First-principles data

ωB97X-D3(BJ) predicts that gaseous SnMe2Et⁻ (singlet, anion of: ethyldimethyltin) has a Hirshfeld partial charge on tin of -0.06 e, a Hirshfeld fragment charge per coordinated methyl group of -0.31 e and an ethyl ligand charge (Hirshfeld) of -0.33 e.

ωB97X-D3(BJ) predicts that gaseous SnCl2(NMe3)⁺ (doublet, cation of: dichloro(trimethylamine)tin) has a Hirshfeld partial charge on tin of 0.63 e, a Hirshfeld charge per Cl atom of -0.08 e, a Hirshfeld charge on the trimethylamine ligand of 0.54 e, an integrated spin density on the Sn atom (Hirshfeld partitioning) of 0.58, a Hirshfeld spin population on each Cl atom of 0.15 and a Hirshfeld spin population on the trimethylamine ligand of 0.12.

ωB97X-D3(BJ) predicts that gaseous SnHMe2⁺ (singlet, cation of: hydridodimethyltin) has a Hirshfeld partial charge on tin of 0.89 e, a Hirshfeld atomic charge of the terminal H on the Sn centre of -0.02 e and a Hirshfeld fragment charge per coordinated methyl group of 0.07 e.

ωB97X-D3(BJ) predicts that gaseous SnCl3(OPh)⁺ (doublet, cation of: trichloro(phenoxo)tin) has a Hirshfeld partial charge on tin of 0.68 e, a minimum Hirshfeld charge on a single Cl atom of -0.08 e, a max. Hirshfeld charge on one Cl atom of -0.05 e, a Hirshfeld charge on the phenoxo ligand of 0.53 e, an integrated spin density on the Sn atom (Hirshfeld partitioning) of 0.01 and a Hirshfeld spin population on each Cl atom of 0.00.